Computed values

formula	space group	case	method	remark	result
wurtzite ZnO	P6$_3$mc, no. 186	V$_{Zn}$–Ag$_{Zn}$ pair, in its lowest form at each charge	HSE06	not checked against measurements	relaxation volume in charge state 0 4.5 Å³; dE_f/dε for biaxial strain in the (001) plane, tension positive, q = 0 -59 meV/%; minimum ∂E$_{form}$/∂ε over orientations, uniaxial tension along [100] with lateral relaxation, charge state 0 -41 meV/%; strain derivative of the defect formation energy for uniaxial stress along [100] (tensile strain positive), charge state 0, maximum over defect orientations -4 meV/%
rutile SnO$_2$	P4$_2$/mnm, no. 136	H$_{i}$–N$_{O}$ pair, charge 0, Cs symmetry, local vibrational mode: the 3rd highest of 4, a bend or wag of H across its bond to N	r2SCAN	-	mode kinetic energy fraction on the defect H 0.89; mode kinetic energy fraction on the defect N 0.10; tilt of the defect H atom's oscillation direction away from the c-axis 0 °
InF$_3$(01-12) surface	-	ligand transfer F* + SiCl4 → Cl* + SiFCl3, which hands Cl to a top In atom (originally bonded to 6 F; already with 1 Cl in place of as many F), 1.17 nm² cell	r2SCAN+rVV10	not checked against measurements	adsorption energy of the reactant in the initial state, negative when bound -0.49 eV; net reaction energy including product desorption, relative to the separated reactants, for the lowest-energy surface form found -0.53 eV
aqueous cleavage of the Ge-O bond of Ge(GeH3)3-OH (a cluster model of germanium) by water	-	3 further explicit waters, in pure water, associative path	B3LYP-D4/C-PCM	this method missed its lab check	free energy difference at 25 °C between the two points that fix the ωB97M-V barrier (upper minus lower) 100.7 kJ/mol
the aqueous cleavage of the Ge-O bond of Ge(GeH3)3-OGeH3 (a cluster model of germanium's native oxide) by HF with H3O⁺	-	3 further explicit waters, etchant at 1 mol/L, its parts already together, associative path	r2SCAN-D4/SMD//B3LYP-D4	this method missed its lab check	relative Gibbs energy of TS1 (Ge-F bond forming and H transfer, 25 °C, separated reactants taken as zero) 20.7 kJ/mol; free energy ΔG of the reaction intermediate referenced to infinitely separated reactants (adduct, 25 °C) 12.7 kJ/mol; relative free energy of the product complex (PC) at 25 °C, with the sum of the isolated reactants set to zero 3.5 kJ/mol
Mo(acac)3* ⟶ Mo(CH$_3$C(O)CC(CH$_3$)O)(acac)2* + H* over Mo(110) at a precoverage of 9.1 O nm⁻²	-	1.75 nm² cell, acac: acetylacetonate	r2SCAN+rVV10//rev-vdW-DF2	the same calculation in rev-vdW-DF2 missed its lab check on clean surfaces' barriers; the barrier may be too high, as the path starts above the reactants' lowest state	intrinsic activation energy of the surface step, from the adsorbed reactant 0.97 eV; E$_a$,app (from the gas-phase reactant) -3.76 eV; transition-state energy relative to that on the clean surface, both referenced to the gas phase 2.65 eV
monoclinic Ga$_2$O$_3$	-	Mg$_{Ga}$–Mg$_{Ga}$ pair, charge +1, spin 3/2, on the Ga site with 6 O at a mean 2.00 Å and the Ga site with 6 O at a mean 2.00 Å, about C1 symmetry, nucleus: Ga with 4 O at 1.81 to 1.91 Å, 3.63 Å from the atom with the most spin	DD-PBE0 on HSE06 geometries	the isotropic part lacks core polarization	isotropic hf interaction constant a of ⁶⁹Ga -26.7 MHz; ⁶⁹Ga anisotropic hyperfine parameter b (A∥ = a + 2b) 0.76 MHz
monoclinic ZrO$_2$	-	Ta$_{Zr}$–Ca$_{Zr}$ pair, charge 0, spin 1/2, about C1 symmetry, nucleus: Zr with 7 O at 2.07 to 2.22 Å, 2.22 Å from the atom with the most spin	HSE06	this charge is never the stable one; the isotropic part lacks core polarization	b(⁹¹Zr) (axial hf coupling, A∥ = a + 2b) 0.46 MHz
monoclinic HfO$_2$	-	Cu$_{i}$–Sr$_{Hf}$ pair, charge +2, spin 1/2, about C1 symmetry, nucleus: Hf with 7 O at 2.02 to 2.29 Å, 3.93 Å from the atom with the most spin	DD-PBE0 on HSE06 geometries	-	Voronoi atomic spin population ρ 0.006 electrons
Si–N bond cleavage in SiF$_3$-N(CH$_3$)$_2$ (a cluster model of SiCN) by F⁻ in aqueous solution	-	3 further explicit waters, etchant at 1 mol/L, associative path	LC-ωPBE-D3(BJ)/SMD//B3LYP-D4	this method missed its lab check; in ωB97M-V/SMD it lies below a neighboring minimum, so is no barrier from that side	ΔG‡(TS1) vs. separated reactants (Si–F formation, 25 °C) 42.0 kJ/mol; G$_{rel}$(TS2) at 25 °C (Si–O bond making, isolated reactants = 0) 18.1 kJ/mol; ΔG‡ of TS3 (step with 3 H transfers) with respect to the separated reactants at 25 °C 16.3 kJ/mol
In–N bond cleavage in In(NH$_2$)$_2$(NH$_3$)-NHIn(NH$_2$)$_2$(NH$_3$) (a cluster model of InN) by F⁻ in aqueous solution	-	3 further explicit waters, etchant at 1 mol/L, a path on which the metal first binds the new group	r2SCAN-D4/SMD//B3LYP-D4	this method missed its lab check; includes the metal's uptake of water; the metal may hold too few waters; forms with a further bridge, which can be much lower, were left out	ΔG of the reactant complex vs. separated reactants (25 °C) -118.5 kJ/mol; ΔG‡(TS1) vs. separated reactants (In–F formation, 25 °C) -80.3 kJ/mol; G$_{rel}$ of the intermediate after coordination of a new non-water ligand to the metal and before bond cleavage (25 °C, reference: separated reactants) -104.1 kJ/mol; ΔG of TS2 vs. separated reactants (In–N cleavage, 25 °C) -75.7 kJ/mol; relative free energy of the product complex (PC) at 25 °C, with the sum of the isolated reactants set to zero -90.3 kJ/mol
aqueous conversion of [ScCl(H2O)5]²⁺ (octahedral, singlet) to [ScCl(H2O)6]²⁺ (pentagonal bipyramidal, singlet)	-	balanced by liquid water	LC-ωPBE-D3(BJ)/SMD//B3LYP-D4 with no outer waters	not checked against measurements	ΔG° at 25 °C 18.3 kJ/mol
O$_3$ adsorbed on the bare (111) surface of Ge in a (2×2) adatom plus rest-atom reconstruction	-	coverage 0.60 per nm², intact	r2SCAN+rVV10	at best metastable, as a reacted form is lower in r2SCAN+rVV10; a bond of the surface opens	Bader net charge on the adsorbed molecule or its fragments -1.28 e; adsorption-induced vacuum level shift 0.22 eV
SiCl$_3$ adsorbate on Si-terminated Mo$_3$Si(110) bearing 8.9 C atoms nm⁻²	-	1.35 nm² cell	r2SCAN+rVV10//rev-vdW-DF2	the same calculation in rev-vdW-DF2 missed its lab check on clean surfaces; the surface itself rearranges; an adsorbed state may be short-lived; may include a further rebuilding of the surface	energy of formation from HCl(g), SiH$_4$(g) and H$_2$(g) -3.50 eV; adsorption energy difference from the bare surface (positive if weaker) 0.25 eV
gas-phase protonolysis MoO$_2$I$_2$ + CH$_3$CH(CH$_3$)OH → MoO$_2$(CH$_3$CH(CH$_3$)O)I + HI	-	-	transition-state theory with Eckart tunneling on ωB97M-V//ωB97X-D3(BJ)	this method missed its lab check on rates	decadic logarithm of the reaction rate constant in cm³ per molecule per second at 100 °C in the high-pressure limit -19.9; decadic logarithm of the reaction rate constant in cm³ per molecule per second at 200 °C in the high-pressure limit -19.0; decadic logarithm of the reaction rate constant in cm³ per molecule per second at 300 °C in the high-pressure limit -18.4; decadic logarithm of the reaction rate constant in cm³ per molecule per second at 400 °C in the high-pressure limit -18.0
Ir(111) with a quarter monolayer of O adsorbed at fcc hollows in a (2×2) pattern	-	O atom (bonded to C; O-C 1.18 Å; one of 2 alike) of intact adsorbed dicobalt hexacarbonyl tert-butylacetylene, coverage 0.98 per nm²	RPBE ΔSCF on r2SCAN+rVV10 geometries	not checked against measurements; at best metastable, as a reacted form is lower	ΔE$_B$(O 1s) + Φ(adsorbate-free surface), relative to gaseous Co2(CO)6(HC≡CtBu), O bonded to C -2.76 eV